Computed values

A (100) slab of Bi2Sc2Sr2S (I4/mmm) (9.7 Å film) was studied in DFT-r2SCAN, where its mean distance to the nearest neighbour equals 2.781 Å, its distance between the film's outermost nuclei equals 7.939 Å and its shortest distance between two atoms equals 2.429 Å.